DFT results

| formula | case | functional | remark | result |
|---|---|---|---|---|
| TaCl(NH2)⁺ formation from gas-phase TaCl2(NH2) (e⁻ + TaCl2(NH2) → TaCl(NH2)⁺ + Cl + 2e⁻) | - | r²SCAN-D4//ωB97X-D3(BJ) | not checked against measurements; a ground state's spin is unsure | thermochemical threshold E_th(0 K) 12.06 eV |
| hydrogen-passivated germanium (110) surface | reaction GeCl2(g) + H* → GeHCl2* (insertion in a surface bond) at a surface Ge atom, 1.36 nm² supercell | transition-state theory on r²SCAN+rVV10 | not checked against measurements | log rate (base 10, s⁻¹ per free site) with the gas at 1 Torr as the initial state, at 300 °C -4.0; log rate (base 10, s⁻¹ per free site) with the gas at 1 Torr as the initial state, at 400 °C -3.2; log rate (base 10, s⁻¹ per free site) with the gas at 1 Torr as the initial state, at 500 °C -2.6; log10 of the rate coefficient in s⁻¹ for crossing the barrier out of the adsorbed state at 300 °C 2.3; log10 of the rate coefficient in s⁻¹ for crossing the barrier out of the adsorbed state at 400 °C 3.8; log10 of the rate coefficient in s⁻¹ for crossing the barrier out of the adsorbed state at 500 °C 4.9 |
| InGaZnO4 in the amorphous phase | O atom (bonded to 1 In, 1 Ga and 2 Zn; 3.85 Å from the defect) at an O vacancy holding two H (charge 0; as two H on metals; the missing O was bonded to 1 In and 2 Ga; nearest metals Ga at 2.0 Å, Ga at 2.0 Å, In at 2.4 Å, Zn at 2.9 Å and Zn at 3.0 Å) | LAK on r²SCAN geometries | such values missed their lab check; a learned potential made the glass | C_Q(¹⁷O) -2.08 MHz |
| HCOOH/Cu(111) adsorption system | - | rev-vdW-DF2 | this method missed its lab check on binding energies | adsorption Gibbs free energy ΔG_ads(T, p) at T = 200 °C and p = 10 Pa, harmonic approximation 0.73 eV; adsorption Gibbs free energy ΔG_ads(T, p) at T = 300 °C and p = 10 Pa, harmonic approximation 0.96 eV; adsorption Gibbs free energy ΔG_ads(T, p) at T = 400 °C and p = 10 Pa, harmonic approximation 1.19 eV |
| a-Si3N4 with 4.3 NH2/nm² and 4.3 NH/nm² | reaction [C2H3O2]* + HfCl4 → Cl* + [C2H3O2]HfCl3 at a full inhibitor layer of acetic acid (bound by AcOH + NH2* → C2H3O2* + NH3; 4.3 per nm²), surface cell area 1.16 nm² | optB88-vdW//r²SCAN+rVV10 | not checked against measurements; its edge-sharing tetrahedra may be unusually reactive; one patch of a glass that a learned potential made; the slab has a lower form | transition-state energy relative to the separated reactants 0.99 eV; ΔE‡ (from the adsorbed state) 2.74 eV; energy of the adsorbed products relative to the separated reactants -0.46 eV; reaction energy including product desorption, relative to the separated reactants 0.27 eV |
| beta-Ga2O3 | fluorine-vacancy pair (F_{O}–V_{Ga}), charge 0, spin 1, on the Ga site with 4 O at a mean 1.84 Å and the O site with 3 Ga at a mean 1.91 Å, about C1 symmetry, nucleus: O with 2 Ga at 1.98 Å, with the most spin | r²SCAN on HSE06 geometries | in a test radical the isotropic part was over 25% off the all-electron value | ¹⁷O hyperfine coupling (A_xx + A_yy + A_zz)/3 -50.8 MHz; anisotropic ¹⁷O hyperfine coupling constant b (A∥ = a + 2b) -65.9 MHz |
| wurtzite AlN with Mg on 4.17% of the cation sites and O on 4.17% of the anion sites | stress-free, one quasi-random Al46Mg2N46O2 cell | r²SCAN+rVV10 | - | low-frequency dielectric constant for E ⊥ c, clamped cell 7.70; static dielectric constant along c at fixed strain 9.20 |
| S_Si substitutional defect at the coincidence-site interface of tetragonal-phase MoSi2(110) and Ta-terminated WC-structured TaN(0001) | minimum-energy site, areal solute density 1/0.71 nm⁻², commensurate 4:9 surface cells, θ = 0.1°, ε(TaN) = 2.8%, 2.5% | r2SCAN | an idealized interface, with no sites tried inside the TaN | distance from the S solute to the nearest Ta atom 2.44 Å; distance from the S solute to the nearest Mo atom 2.45 Å; distance from the S solute to the nearest Si atom 2.58 Å; Bader charge of the S solute -1.08 e; Voronoi volume V_V of solute S 13.6 Å^3 |
| gas-phase reaction Ti(N(CH3)2)4 → Ti(CH3NCH2)(N(CH3)2)2 + HN(CH3)2 | - | ωB97M(2)//PBE0-D3(BJ) | the same calculation in ωB97M-V missed its lab check on main-group barriers; the saddle lies below the separated products | single-step activation enthalpy at 298 K 148.5 kJ/mol |
| amorphous In-Ga-Zn-O (In:Ga:Zn = 3:1:2) | O atom (bonded to 3 In and 1 Zn at 1.92 to 2.28 Å), defect-free, melt-quenched sample 1 | HSE06 on r²SCAN geometries | such values missed their lab check; a learned potential made the glass | C_Q(¹⁷O) -1.74 MHz |
| atomic O adsorbed on Mo(110) precovered with 8.0 O per nm² | 1.12 nm² cell | optB88-vdW//rev-vdW-DF2 | the same calculation in rev-vdW-DF2 missed its lab check on clean surfaces | formation energy relative to H2O(g) and H2(g) -1.41 eV; ΔΔE_ads vs. clean surface (positive = weaker binding) 0.50 eV |
| HfF4(100) | reaction Hf(py)* + 4 F* → Hf vacancy + HfF4(py)(g) (py = pyridine) at a top Hf atom (originally bonded to 6 F), 1.52 nm² supercell | RPBE//r²SCAN+rVV10 | not checked against measurements | ΔE_des of the etch product 0.67 eV |
| the Σ19 (532)[-111] symmetric tilt grain boundary in bcc Fe | - | r2SCAN | r2SCAN probably overstates its magnetism; may depend on the cell's size | r_max of interstitial sites (site centre to nearest nucleus) 1.75 Å |
| the reactant complex of the gas-phase reaction Mo(CO)5 + Si(OH)(NH2)3 → MoH(OSi(NH2)3)(CO)5 | singlet; second reactant: a molecular model of a silanol on nitride; surface modeled: silicon nitride | ωB97M-V//ωB97X-D3(BJ) | not checked against measurements | enthalpy relative to the separated reactants at 298 K -120.1 kJ/mol |
| chlorinated m-HfO2(-111) with 9.2 Cl/nm² | reaction Hf* + 4 Cl* + HNMe2(g) → Hf vacancy + HfCl3(NMe2)(g) + HCl(g) at a top Hf atom (originally bonded to 4 O and 3 Cl), 1.31 nm² supercell | HSE06-D3(BJ)//r²SCAN+rVV10 | r2SCAN+rVV10 missed its lab check on which materials etch; includes the strain of a crowded layer; may include a rearrangement of the surface | overall reaction energy, normalized per atom removed 2.62 eV |
| dissociative electron attachment to gas-phase CHCl yielding CH⁻ + Cl | - | B2GP-PLYP-D3(BJ)//ωB97X-D3(BJ) | not checked against measurements; a ground state's spin is unsure | thermochemical threshold E_th(0 K) 2.73 eV |